Calculated properties

ZB AsGa, Zn-for-Ga substitution paired with a Si-for-As substitution, charge -1, spin 1/2, about C3v symmetry, nucleus: Ga with 1 Si at 2.38 Å and 3 As at 2.46 to 2.49 Å, 2.38 Å from the atom with the most spin, mean of 3 alike
functional: r²SCAN on HSE06 geometries
remark: the isotropic part lacks core polarization; in a test radical the isotropic part was over 25% off the all-electron value
isotropic ⁶⁹Ga hyperfine coupling a: -6.65 MHz
axial ⁶⁹Ga hyperfine coupling b (A∥ = a + 2b): 3.33 MHz

reaction Ru(cymene)(chd)* + O* → Ru(cymene)* + cyclo[CH(O)CH2CH2CHCHCH]* on Ru(10-15) precovered with 5.9 O per nm², 1.69 nm² cell, chd: 1,3-cyclohexadiene, cymene: p-cymene
functional: r²SCAN+rVV10//rev-vdW-DF2
remark: the same calculation in rev-vdW-DF2 missed its lab check on clean surfaces' barriers; the barrier may be far too high, as the path may not begin at the reactant's lowest pose; the layer rearranges into a higher form than its reference, and a lower one may exist; the search may have missed a lower arrangement of the layer; a lower path, on which other bonds change too, may exist; the clean surface was searched harder than the layer; an earlier saddle may be higher; the clean surface's cell may differ in width; the clean surface's value is doubtful
energy of the transition state less that on the clean surface, both relative to the gas: 4.39 eV

reaction Ru(CH3C(O)CHC(CH2)O)(acac)2* → Ru(acac)2* + CH3C(O)CHC(CH2)O* on Al/Ru-terminated RuAl(110), acac: acetylacetonate
functional: harmonic transition-state theory on RPBE//rev-vdW-DF2
remark: a much lower path may exist; the saddle is mainly another motion than the bond's breaking
log10 of the forward rate constant in s⁻¹ (200 °C): -3.4
log10 of the forward rate constant in s⁻¹ (300 °C): -0.6
log10 of the forward rate constant in s⁻¹ (400 °C): 1.3
log10 of the backward rate constant in s⁻¹ (300 °C, per site at unit coverages): -3.0

clean β-Si3N4(0001) surface, C atom (bonded to 3 H and N; C-N 1.49 Å) of intact adsorbed Hf(NEtMe)4, areal coverage of 0.67 per square nanometer
functional: r²SCAN ΔSCF on r²SCAN+rVV10 geometries
remark: not checked against measurements; the surface is metastable, as it has a lower form; partly dissociated, with a bond stretched by over 18%
core-level C 1s binding-energy shift (relative to C bonded to 3 H and N in gaseous Hf(NEtMe)4, a mean over 4 such atoms): -0.36 eV
initial-state part of the C 1s shift (relative to C bonded to 3 H and N in gaseous Hf(NEtMe)4, a mean over 4 such atoms): 0.71 eV
final-state (screening) part of the C 1s shift (relative to C bonded to 3 H and N in gaseous Hf(NEtMe)4, a mean over 4 such atoms): -1.07 eV